| compound | symmetry | system | theory | ΔE_f [eV atom⁻¹] | experimental value |
|---|---|---|---|---|---|
| NaAgZr2F11 | P-1 | - | r²SCAN | -3.4 | - |
| BiInIr2S6 | R3 | no spin | r²SCAN | -0.5 | - |
| LaBiCu2S4 | P-1 | - | PBE | -0.8 | - |
| gold(III) fluoride | Cmcm | - | r²SCAN+rVV10 | -0.9 | AuF3 (P6122): formation enthalpy = -87.3 kcal/mol (298 K) |